Computed values

1 ML H(fcc)/Ru(0001), reacted Hf(NEtMe)4 (turned into C12H33HfN4 (with H from the slab, with no bond to the surface)), coverage = 0.63/nm2 by r²SCAN on r²SCAN+rVV10 geometries (remark: other products may be lower) → work function with the adsorbate 3.07 eV
pristine CoSi$_2$(111) terminated by a complete Si–Co–Si triple layer, reacted SiI4 (split into I2Si (on Co and Si) and 2 × I (on Co and Si)), coverage = 0.91/nm2 by r²SCAN on r²SCAN+rVV10 geometries (remark: other products may be lower) → work function with the adsorbate 4.56 eV
bare (110)-oriented tantalum surface, intact adsorbed SiMe3(NHSiMe3), coverage = 0.81/nm2 by r²SCAN on r²SCAN+rVV10 geometries → work function with the adsorbate 3.33 eV
TiN(111), with a full layer of NH in the places of the next N, adsorbed product of the step N-H* + AlMe2(OiPr) → N-AlMe(OiPr)* + CH4, coverage 1.08 per nm² by r²SCAN on r²SCAN+rVV10 geometries (remark: an idealized termination; the product may have lower forms) → work function with the adsorbate 3.26 eV
bare W(110), intact adsorbed butanal, coverage 0.88 per nm² by r²SCAN on r²SCAN+rVV10 geometries → work function with the adsorbate 4.20 eV
bare (111)-oriented copper surface, adsorbed product of the step Ti(NMe2)3* → Ti(NMe2)2* + NMe2* (earlier: Ti(NMe2)4 dissociates at its bond to NMe2), coverage = 1.14/nm2 by r²SCAN on r²SCAN+rVV10 geometries (remark: the product may have lower forms) → work function with the adsorbate 3.16 eV
bare (111)-oriented aluminum surface, intact adsorbed C2H4, coverage = 0.91/nm2 by r²SCAN on r²SCAN+rVV10 geometries → work function with the adsorbate 4.11 eV
bare C54-TiSi2(001), adsorbed atomic S, coverage 0.64 per nm² by r²SCAN on r²SCAN+rVV10 geometries (remark: the thin slab distorts; the surface is metastable, as it has a lower form) → work function with the adsorbate 3.79 eV
bare Mo(110), intact adsorbed Hf(OtBu)4, coverage 0.65 per nm² by r²SCAN on r²SCAN+rVV10 geometries → work function with the adsorbate 3.07 eV